Calculated properties

| Compound | Space group | System | Functional | Remark | Result |
|---|---|---|---|---|---|
| SrPtSi3 | I4mm | - | OFR2 | - | D(E) averaged from about 0.2 eV below to about 0.2 eV above EF 0.306 states/eV per atom |
| BaHOBr | P63mc | - | SevenNet-l3i5 (machine-learned potential) | - | average volume per atom 24.7 Å^3/atom |
| ZnAgCu | P3m1 | - | DFT (PBEsol) | - | Debye temperature from elastic constants 280.4 K |
| Bi2OSe2 | Cmc21 | - | DFT (PBEsol) | without LO-TO splitting | ω_max(Γ) 424 1/cm |
| CaLaPdCu | Amm2 | - | SevenNet-0 (machine-learned potential) | - | E_form -0.50 eV/atom |
| Pb4CdS5 | I4 | - | MACE-MPA-0 (machine-learned potential) | - | GH 16.47 GPa; VRH Young's modulus 43.39 GPa; C11 72.90 GPa; C12 46.68 GPa; C13 15.87 GPa; C33 62.41 GPa |
| Nb2VCN2 | Cm | - | PET-OMat-S (machine-learned potential) | - | B0 305 GPa |
| Y2AgSn | Fm-3m | - | PET-OMat-S (machine-learned potential) | - | E_form -0.55 eV/atom |
| Al6P5Sb | P3m1 | - | PET-OMat-S (machine-learned potential) | - | B0 73 GPa |
| Y2NiCuC | P4/mmm | - | DFT (PBEsol) | - | B0 112 GPa |
| Ce2O2S | P-3m1 | - | mTASK | - | calculated energy band gap 0.00 eV |
| rock salt NaBr | - | -2% uniaxial strain along [110] | LDA+SOC | - | CBM effective mass 0.30 m0 |